SiI2OH adsorbed on the (110) facet of tetragonal-phase MoSi2 terminated by molybdenum and silicon; rev-vdW-DF2; nearest surface Mo distance from adsorbate Si: 2.45 angstrom; d_min(Si_ads-Si_surf): 2.87 angstrom; nearest surface Mo distance from adsorbate I: 2.87 angstrom; adsorbate O–H bond length: 0.97 angstrom; adsorbate O–Si bond length: 1.65 angstrom; longest intra-adsorbate Si-I bond length: 2.92 angstrom
Si2H6 adsorbate on Mo(111); rev-vdW-DF2 (remark: some starts fell apart, so it may be short-lived); nearest surface Mo distance from adsorbate Si: 2.60 angstrom; nearest surface Mo distance from adsorbate H: 1.85 angstrom; longest intra-adsorbate Si-H bond length: 1.78 angstrom; intra-adsorbate Si–Si bond length: 2.35 angstrom